{"formula": "cubic Si", "sg": "Fd3̄m, #227", "case": "Fe_i at the 90° Shockley partial, Burgers vector 1/6⟨112⟩, line along ⟨110⟩, glide plane (111), core structure: glide set, with the double-period reconstruction, one defect per 15.4 Å of line", "xc": "dielectric-dependent r²SCAN hybrid on r²SCAN geometries", "remark": "the same calculation in r2SCAN missed its lab check", "segregation energy to the dislocation for charge state +1, sign chosen so that positive means attraction [eV]": 0.18}